Calculations on a Hf atom (bonded to 6 O at 2.02 to 2.26 Å; 3.1 Å from the defect's centre; 3.6 Å into the amorphous HfO2 from the interface) at an O vacancy with added S (charge +6; 2.2 Å into the amorphous HfO2 from the interface) in a stack of bilayer of a-HfO$_2$ on top of a-In$_2$O$_3$ with HSE06 ΔSCF (remark: atoms' shifts narrowly missed their lab check; one small model of the interface; includes a wider rearrangement of the stack; the frozen core made Hf's shifts 21% too large in test molecules) yield a Hf 4f CLS vs. the same atom with the defect absent of 1.17 eV.